DFT results

[rVV10] Bi2Sb2S3Te3 in Pm, two-dimensional structure, 1 layer: electron effective mass = 0.14 m0
[DFT-PBEsol] Rb2MgSnTe4 in I-42m: electron effective mass = 0.35 m0
[LDA+SOC] Rb2CdF4 in I4/mmm: electron effective mass = 0.50 m0
[HSE06+D3(BJ)] W3Mo2S7Se3 in Cm (remark: doubtful): electron effective mass = 0.59 m0